crystal & symmetry & case & theory & remark & result & expt. \\
\hline
ZnIrF6 & R-3 & - & GGA-PBEsol & without LO-TO splitting & highest-frequency Γ mode without LO–TO splitting 624 cm^-1 & - \\
NbW$_{4}$Mo & C2/m & - & PBEsol+SOC & - & near-Fermi-level density of states (DOS, window half-width ≈ 0.2 eV) 0.411 states/eV per atom & - \\
MnAlSn & P4/nmm & - & GGA-PBEsol & - & net magnetization 0.65 μ_B/atom & - \\
Ag$_{2}$Co$_{8}$Ni & C2/m & on the lattice of Rh2Co8Ni & HSE & - & theoretical E$_{gap}$ 0.00 eV & - \\
L12 FePd3 & Pm-3m & - & WC & - & net magnetization 1.06 μ_B/atom & saturation moment per atom 1 μB (Cu3Au type, approximate value) \\
Al5InSb2As4 & P3m1 & - & HSE & - & theoretical E$_{gap}$ 1.26 eV & - \\
CS2 & P-3m1 & - & r2SCAN+D3(BJ) & - & near-Fermi-level density of states (DOS, window half-width ≈ 0.2 eV) 0.347 states/eV per atom; ⟨v$_{F}$⟩ 7.625 10⁵ m/s; E − E(Pa-3) 1236 meV per atom & - \\
TiSn$_{3}$S$_{7}$Se & R3m & +2% uniaxial strain along [0001], other dimensions held & PET-MAD-S 1.6 (machine-learned potential) & - & E$_{strain}$ 2.726 meV per atom; axial stress under uniaxial loading (tensile positive) 1.864 GPa & - \\
SbInO$_{3}$ & Cm & - & LDA & - & electron effective mass 0.43 m_0 & - \\
ZnInPTe & R3m & - & LDA & - & volume 26.3 Å³/atom & - \\
MnIrCoAl & P4/nmm & +2.4% uniaxial strain along [001] & LDA & - & near-Fermi-level density of states (DOS, window half-width ≈ 0.2 eV) 0.680 states/eV per atom; spin polarisation of the electronic states near the Fermi level 86.32 %; largest on-site spin moment 2.863 μB & - \\
C5H3BrOS & P21/c & - & LDA & doubtful: it includes the strain energy of another functional's geometry & ΔE$_{f}$ -0.12 eV atom⁻¹ & - \\
Cs2IrBr5 & P4/mmm & - & LDA & doubtful & largest on-site spin moment 0.000 μB & - \\
SrSbVO$_{5}$ & P-1 & -3% biaxial strain in the (100) plane & HSE & - & length of lattice vector a 5.918 Å; b-axis lattice constant 6.877 Å; c-axis length 7.097 Å; calculated density 4.556 g cm⁻³; mean NN distance 1.872 Å; shortest V–X distance (X in the first shell) 1.656 Å & - \\
ordered Mg$_{0.75}$Cd$_{0.25}$S & P-43m & - & AM05 & - & volume 23.7 Å³/atom & - \\
Au2GaAl2 & Cmc21 & - & HSE & doubtful & near-Fermi-level density of states (DOS, window half-width ≈ 0.2 eV) 0.251 states/eV per atom & - \\